RbBiMgTe₃ (space group P2₁/m) was studied in DFT-HSE06, where its computed Eg (direct) equals 2.21 eV, its computed band gap including spin-orbit coupling equals 1.19 eV and its computed SOC-corrected minimum direct gap equals 1.29 eV.
Sr₃Ir₂Ga₂ (space group Pbcm) was studied in DFT-r2SCAN, where its V/N equals 24.8 A^3/atom.
U₂Pd₂Sn (space group P4/mbm) was studied in DFT-r2SCAN, where its bulk modulus equals 96 GPa.
Within r2SCAN+rVV10, YPTeS₃ (space group P1̄) is found to have a V/N of 26.7 A^3/atom.